Simulation summary

## Pb2BiNbO6 (Amm2), +2% uniaxial strain along [001]
GGA-PBE results
volume: 18.4 Å^3/atom

## GeNbAsO6 (P312)
GGA-PBE results
calculated density: 4.920 g/cm³
mean nearest-neighbour distance: 1.946 angstrom
lattice parameter a: 5.161 angstrom
cell length c: 4.923 angstrom
mean Ge-site bond distance (CN = 6): 2.389 angstrom

## RbLiAu$_{2}$ (P4/mmm, tetragonal), external pressure of 2 GPa
GGA-PBE results
volume: 22.6 Å^3/atom

## Ti$_{2}$Ni$_{2}$GeSi (P2$_{1}$/m, monoclinic), under biaxial strain of +1% in the (010) plane, other dimensions fixed
PET-OMat-S (machine-learned potential) results
strain energy per atom: 2.916 meV per atom
mean in-plane stress σ$_{∥}$ (positive = tensile): 3.373 GPa